Compound & Space group & Method & Result \\
\hline
zinc-blende MnSe & F-43m & r2SCAN & nearest neighbours (Mn–Se) 2.53 Å \\
AgZr2(PO4)3 & R-3c & r2SCAN & nearest neighbours (P–O) 1.53 Å; nearest neighbours (Zr–O) 2.05 Å; nearest neighbours (Ag–O) 2.58 Å \\
Tl2CdSnTe4 & I-42m & r2SCAN+rVV10 & nearest neighbours (Sn–Te) 2.78 Å; nearest neighbours (Cd–Te) 2.87 Å; nearest neighbours (Tl–Te) 3.57 Å \\
lanarkite (Pb2O(SO4)) & - & r2SCAN & nearest neighbours (S–O) 1.48 Å; nearest neighbours (Pb–O) 2.29 Å \\
α-ZrNI & Pmmn & r2SCAN+rVV10 & nearest neighbours (Zr–N) 2.14 Å; nearest neighbours (Zr–I) 2.97 Å \\
MnPtO4 & Cmmm & r2SCAN+U & nearest neighbours (Mn–O) 1.89 Å; nearest neighbours (Pt–O) 1.98 Å \\
orthorhombic NdMnO3 & - & r2SCAN+U & nearest neighbours (Mn–O) 1.92 Å; nearest neighbours (Nd–O) 2.37 Å \\
Tb3InN & Pm-3m & r2SCAN & nearest neighbours (Tb–N) 2.41 Å; nearest neighbours (Tb–In) 3.41 Å \\
AlVSbO6 & P42nm & r2SCAN+U & nearest neighbours (Al–O) 1.89 Å; nearest neighbours (V–O) 1.92 Å; nearest neighbours (Sb–O) 1.97 Å \\
Co(SO4)F & P-1 & r2SCAN+U & nearest neighbours (S–O) 1.47 Å; nearest neighbours (Co–F) 1.89 Å \\
RbSc3F10 & Pmma & r2SCAN & nearest neighbours (Sc–F) 2.01 Å; nearest neighbours (Rb–F) 2.87 Å \\
thorium oxide (ThO2) & Fm-3m & r2SCAN & nearest neighbours (Th–O) 2.43 Å \\
cesium cadmium bromide (Cs7Cd3Br13) & I4/mcm & r2SCAN+rVV10 & nearest neighbours (Cd–Br) 2.57 Å; nearest neighbours (Cs–Br) 3.44 Å \\
La3CoGaS7 & P63 & r2SCAN & nearest neighbours (Ga–S) 2.23 Å; nearest neighbours (Co–S) 2.49 Å; nearest neighbours (La–S) 2.89 Å \\
Ag2PdF4 & I4/mmm & r2SCAN & nearest neighbours (Pd–F) 1.97 Å; nearest neighbours (Ag–F) 2.58 Å \\
CdI2-type VI2 & P-3m1 & r2SCAN+U+rVV10 & nearest neighbours (V–I) 2.86 Å \\